CoSeS in #31 was studied in r2SCAN, where its net magnetic moment μ equals 0.33 μB per atom.

ordered K0.5Na0.5VO3 in #15 was studied in r2SCAN, where its net magnetic moment μ equals 0.00 μB per atom.

YOsIrB2 in Fdd2 was studied in PBE, where its net magnetic moment μ equals 0.00 μB per atom.

CsMn2AsTe in I4mm was studied in r²SCAN+rVV10, where its net magnetic moment μ equals 0.00 μB per atom.

Within HSE06+D3, BiSeI in #160 is found to have a net magnetic moment μ of 0.00 μB per atom.

RbCrCl3 in C2/m was studied in r²SCAN+U+rVV10, where its net magnetic moment μ equals 0.00 μB per atom.

Within PBEsol, ordered Zr2.5Ti0.5O in #17 is found to have a net magnetic moment μ of 0.00 μB per atom.

KNi2In9 in #191 was studied in r2SCAN, where its net magnetic moment μ equals 0.00 μB per atom.

Within r²SCAN+D4, P2O2F4 in #1 is found to have a net magnetic moment μ of 0.00 μB per atom.

Within r2SCAN, YNi2Tl in Pmma is found to have a net magnetic moment μ of 0.00 μB per atom.

Ca2PdPt2Be in Cmcm was studied in r2SCAN, where its net magnetic moment μ equals 0.00 μB per atom.

Within r²SCAN+U, ordered UO2Br0.5Cl1.5 in #12 is found to have a net magnetic moment μ of 0.00 μB per atom.

Within r2SCAN, rutile-type VF2 is found to have a net magnetic moment μ of 0.00 μB per atom.

Within PBE, Lu2In2Hf3O12 in #1 is found to have a net magnetic moment μ of 0.00 μB per atom.

PbF4 in #139 was studied in PBE, where its net magnetic moment μ equals 0.00 μB per atom.

Within r2SCAN, cubic Laves phase CaRh2 is found to have a net magnetic moment μ of 0.00 μB per atom.